DFT results

According to r2SCAN, SrCuInSe3 in P2_1/m, No. 11 has a mass density of 5.645 g cm⁻³, an average nearest-neighbour interatomic distance of 2.656 angstrom, a unit-cell edge length a of 8.466 angstrom, a unit cell dimension b of 4.080 angstrom, a cell length c of 8.821 angstrom and a conventional unit cell angle β of 103.8 deg.

According to r2SCAN, LiTiRhPb in F-43m, No. 216 (at 5 GPa) has a frequency of the lowest Γ-point optical mode (negative values denote imaginary frequencies) of 173.4 cm^-1, an average high-frequency dielectric constant of 20.54, a n∞ (orientational average) of 4.532 and a ne − no of 0.000.